DFT results

1. MgCa2N2 [Pbcn]: r²SCAN ρ 2.90 g/cc, decomposition energy ΔEd (compound minus competing phases) 39 meV atom⁻¹, E_coh 4.02 eV atom⁻¹
2. InLaI4 [C2/m]: r²SCAN+rVV10 ρ 4.63 g/cc, decomposition energy ΔEd (compound minus competing phases) 82 meV atom⁻¹, E_coh 3.39 eV atom⁻¹
3. PbZrI6 [R3]: rev-vdW-DF2 ρ 5.34 g/cc
4. RhSe [P63/mmc]: r²SCAN ρ 8.91 g/cc, decomposition energy ΔEd (compound minus competing phases) 132 meV atom⁻¹, E_coh 4.28 eV atom⁻¹, density of states at the Fermi level 0.65 per eV per atom
5. LiAlSe2O6 [P3]: r²SCAN ρ 3.83 g/cc, decomposition energy ΔEd (compound minus competing phases) 54 meV atom⁻¹, E_coh 4.40 eV atom⁻¹
6. GaMg4Sr [Cmcm]: r²SCAN ρ 2.81 g/cc, decomposition energy ΔEd (compound minus competing phases) 9 meV atom⁻¹, E_coh 2.10 eV atom⁻¹, density of states at the Fermi level 0.33 per eV per atom
7. Pd2IrLi3 [P4/mmm]: r²SCAN ρ 8.61 g/cc
8. Ge2BrCl3 [Pc]: optB86b-vdW ρ 3.49 g/cc, decomposition energy ΔEd (compound minus competing phases) 27 meV atom⁻¹